Calculations on the yttrium zinc antimonide Y<sub>5</sub>Zn<sub>2</sub>Sb in I4/mcm with r2SCAN yield a mass density of 5.52 g/cc, a signed distance to the hull of all other phases (positive above) of -9 meV atom⁻¹, a cohesion energy of 3.84 eV/atom and a density of states at the Fermi level of 0.62 per eV per atom.

With r2SCAN, we obtain for the Nd-Ni-Cd compound Nd<sub>2</sub>Ni<sub>2</sub>Cd in P4/mbm a mass density of 8.06 g/cc, a signed distance to the hull of all other phases (positive above) of 21 meV atom⁻¹ and a density of states at the Fermi level of 0.63 per eV per atom.

With r2SCAN, we obtain for the Ti-Ta compound Ti<sub>3</sub>Ta in Imm2 a mass density of 7.67 g/cc, a signed distance to the hull of all other phases (positive above) of 77 meV atom⁻¹, a cohesion energy of 5.43 eV/atom and a density of states at the Fermi level of 1.05 per eV per atom.

Calculations on KGeON in Pca2<sub>1</sub> with r2SCAN yield a mass density of 3.88 g/cc, a signed distance to the hull of all other phases (positive above) of -66 meV atom⁻¹ and a cohesion energy of 4.26 eV/atom.